[r2SCAN+rVV10] AlBSF4 (P-1): theoretical density = 2.52 g/cm³, energy above the lowest-energy combination of other phases = 45 meV/atom, cohesive energy = 5.26 eV atom⁻¹
[r2SCAN] Ca2HfMnC2N2 (P63/mmc): theoretical density = 5.99 g/cm³, energy above the lowest-energy combination of other phases = 61 meV/atom, cohesive energy = 5.77 eV atom⁻¹, total DOS at the Fermi energy = 0.10 per eV per atom
[r2SCANh] Sr₃YTiO₆ (R3̄c): maximum local magnetic moment = 0.58 μ_B, spontaneous magnetization = 0.00 T, ferromagnetic stabilization energy relative to the lowest competing magnetic order = -43 meV per magnetic atom
[r2SCAN+DMFT at 600 K with a fixed double counting] Co₅Rh₄Be₃ (P4/mmm), double counting: fixed, bands: r2scan, kelvin: 600: magnetic-ion share of the DMFT DOS at the gap edge where that share is smaller (0 if gapless or if a wide band sets the gap) = 0.00 %
[r2SCAN+U+rVV10] MnInO(AsO₄) (P1): maximum local magnetic moment = 4.19 μ_B, spontaneous magnetization = 0.00 T, ferromagnetic stabilization energy relative to the lowest competing magnetic order = -13 meV per magnetic atom
[r2SCAN] AlGe2N3 (P3m1): volume per atom = 12.8 A^3/atom
[r2SCAN+rVV10] Cd3In2S6 (R3): volume per atom = 25.7 A^3/atom
[r2SCAN] SrScZrAs3 (P21/m): shear modulus μ = 50 GPa, Young's modulus = 123 GPa
[r2SCAN+rVV10] TaBF₈ (P2₁): volume per atom = 12.8 A^3/atom
[r2SCAN+rVV10] CdSn₂As₂ (P2₁): ΔE_f = -0.12 eV atom⁻¹
[r2SCAN+DMFT at 600 K with a fixed double counting] ZrTiMn₂Ge₂ (Amm2): magnetic-ion share of the DMFT DOS at the gap edge where that share is smaller (0 if gapless or if a wide band sets the gap) = 0.00 %
[r2SCAN, harmonic] Sc₁₂Co₇B₁₆ (P6/mmm): lowest optical phonon frequency ω_opt(Γ) in r2SCAN (< 0 if imaginary) = -178 cm⁻¹, r2SCAN wavenumber of the highest optical mode at Γ excluding the non-analytical term = 776 cm⁻¹, lowest cell-doubling phonon frequency (r2SCAN, negative if imaginary) = -178 cm⁻¹, frequency of the most unstable phonon mode from r2SCAN (negative, or 0 if all modes are stable) = -178 cm⁻¹, r²SCAN maximum phonon frequency ω_max = 776 cm⁻¹
[r2SCAN+rVV10] RePdP₂ (P2₁/c): volume per atom = 14.6 A^3/atom
[r2SCAN] Nb₃Mn₃Si₂B (P6̄2m): maximum local magnetic moment = 2.61 μ_B, spontaneous magnetization = 0.00 T, absolute spin polarisation at the Fermi level = 0.00 %, ferromagnetic stabilization energy relative to the lowest competing magnetic order = -67 meV per magnetic atom
[r2SCAN+rVV10] SbSiTe₄ (P3̄): theoretical density = 5.64 g/cm³, energy above the lowest-energy combination of other phases = 51 meV/atom, cohesive energy = 3.00 eV atom⁻¹, total DOS at the Fermi energy = 0.23 per eV per atom
[r2SCAN+rVV10] MnSb₂Se₅ (Cc): volume per atom = 26.8 A^3/atom
[r2SCAN+rVV10] Ge2Se5 (C2): theoretical density = 4.77 g/cm³, energy above the lowest-energy combination of other phases = 15 meV/atom, cohesive energy = 3.33 eV atom⁻¹
[HSE06] Bi₂MoO₆ (Cmce): calculated smallest valence-to-conduction band separation at the same k-point = 1.18 eV
[r2SCAN] TiCo₂Zn (Fm3̄m): volume per atom = 12.2 A^3/atom
[r2SCAN] Ba₂Sm₂Mn₂Fe₂O₁₁ (P4̄2m): theoretical density = 6.71 g/cm³
[r2SCAN] V11Mn8Al5 (C2/m): ΔE_f = -0.28 eV atom⁻¹
[AFQMC on cohesion (against r2SCAN)] kesterite CZGeS: AFQMC correction to the cohesive energy = 0.00 eV atom⁻¹
[r2SCAN+U] Ni₃Mn₂GeO₈ (R3m): ΔE_f = -1.64 eV atom⁻¹
[r2SCAN+rVV10] Ca4HfSi4O14·5H2O (P1): ΔE_f = -2.44 eV atom⁻¹
[r2SCAN] NaBaAlWO₆ (P6₃mc): shear modulus μ = 67 GPa, Young's modulus = 170 GPa
[r2SCAN] Zn₂CrN₃ (Cmc2₁), (110)-oriented surface: work function Φ = 4.90 eV
[r2SCAN+rVV10] YBiCo2Se5 (P4/nmm): theoretical density = 6.67 g/cm³, energy above the lowest-energy combination of other phases = 216 meV/atom, cohesive energy = 4.02 eV atom⁻¹, total DOS at the Fermi energy = 0.32 per eV per atom
[r2SCAN] Sc₂CSe (R3̄m): shear modulus μ = 87 GPa, Young's modulus = 211 GPa
[r2SCAN] LaMnNi₂ (P6₃/mmc): magnetic moment per atom = 0.00 μB per atom
[r2SCAN] ScTi₃CoPd₁₁ (Amm2) (remark: the magnetic order is undecided): maximum local magnetic moment = 1.84 μ_B, spontaneous magnetization = 0.07 T, absolute spin polarisation at the Fermi level = 60 %, ferromagnetic stabilization energy relative to the lowest competing magnetic order = 2 meV per magnetic atom
[r2SCAN+rVV10] Li₅AsO (Pna2₁): theoretical density = 2.35 g/cm³, energy above the lowest-energy combination of other phases = 68 meV/atom, cohesive energy = 3.26 eV atom⁻¹
[r2SCAN] Ca₃SnO₅ (Cmc2₁), spin-restricted: ΔE_f = -2.80 eV atom⁻¹